First-principles data

| compound | symmetry | method | result | expt. |
|---|---|---|---|---|
| monoclinic CoLaN₃ | C2/m, no. 12 | r2SCAN's bands fitted to HSE06's (with spin-orbit coupling) | electronic band gap used (HSE06 hybrid functional, spin-orbit effects included) 1.36 eV | - |
| orthorhombic Mg₂BO₃F | Pnma, no. 62 | r2SCAN, of the electrons alone, at long wavelengths | birefringence δ 0.057; index of refraction 1.592 | - |
| orthorhombic OsTi₃B₄ | Amm2, no. 38 | r²SCAN | theoretical band gap E_g 0.00 eV | - |
| orthorhombic CrPb₃O₆ | Cmc2₁, no. 36 | PBEsol | atomic volume 17.0 A^3/atom | - |
| tetragonal Ga₉Hf₂Y | P4/mmm, no. 123 | r²SCAN | magnetic moment per atom 0.00 Bohr magnetons per atom | - |
| MnRh2O4 | Fd-3m | r2SCAN+U | formation enthalpy -1.33 eV per atom | - |
| tetragonal Ga₃ZnNd | I4mm, no. 107 | PBEsol | logarithmically averaged phonon energy ħω_log 10.4 meV; λ⟨ω²⟩ 64 meV² | - |
| trigonal Sc₂MgS₃ | P3̄m1, no. 164 | r2SCAN, harmonic | min ω_opt(Γ) (r2SCAN, < 0 if imaginary) 156 cm-1; highest zone-centre mode frequency from r²SCAN, neglecting LO–TO splitting 370 cm-1; lowest wavenumber of the cell-doubling phonons calculated with r2SCAN (negative if imaginary) 72 cm-1; r2SCAN imaginary soft-mode frequency (most negative value, 0 if none) 0 cm-1; highest r2SCAN phonon frequency 370 cm-1; ⟨ω_ph⟩ (r2SCAN) 231 cm-1 | - |
| orthorhombic In₂Te₃ | Imm2, no. 44 | r2SCAN+rVV10 | magnetic moment per atom 0.00 Bohr magnetons per atom | - |
| cubic Ge₃P₄ | P4̄3m, no. 215 | r²SCAN | formation enthalpy 0.03 eV per atom | - |
| monoclinic Rh₅B₂ | C2/c, no. 15 | r²SCAN | magnetic moment per atom 0.00 Bohr magnetons per atom | - |
| cubic CoCu₂O₄ | Fd3̄m, no. 227 | r2SCAN+U | magnetic moment per atom 0.14 Bohr magnetons per atom | - |
| orthorhombic Ag₅SbS₄ | Cmc2₁, no. 36 | HSE06 | theoretical band gap E_g 1.57 eV | band gap = 1.6 eV (stephanite) |
| SnHf₂C MAX phase | - | r²SCAN | phonon-limited resistivity at 300 K along the most conductive direction (r2SCAN) 12.82 micro-ohm cm | - |
| Sc2InAl2 | Cmmm | r²SCAN | calculated density 4.34 g/cc; decomposition energy ΔE_d (compound minus competing phases) 16 meV atom⁻¹; cohesive energy E_c 4.05 eV per atom; density of states at the Fermi level 0.56 per eV per atom | - |
| ZnSiF6 | R-3 | r²SCAN | magnetic moment per atom 0.00 Bohr magnetons per atom | - |